Calculated properties

- gallium(II) sulfide (GaS) in No. 194, wurtzite-type initial configuration: PBE+D3(BJ) (remark: doubtful) total energy with respect to the P63/mmc structure 310.3 meV per atom
- Cs1 Hg1 I6 Pd1 Rb1 in No. 131: GGA-PBE E − E(I-4m2 ordering) -0.109 meV per atom